Simulation summary

an O vacancy near the interface of SiO2 on 4H-SiC(11-20), 4.9 Å into the amorphous SiO2 from interface 1, at a site bonded to 2 Si by HSE06 (remark: one site in one model; not converged with the cell's size; this method missed its lab check) => ε(+2/0) − E$_{VBM}$, 4H-SiC 1.46 eV, +2/0 defect level measured down from the conduction-band bottom of 4H-SiC 1.67 eV, defect level (+2/0) above E$_V$ of a-SiO$_2$ 3.76 eV, trap depth below the conduction band of amorphous SiO$_2$, +2/0 transition 3.71 eV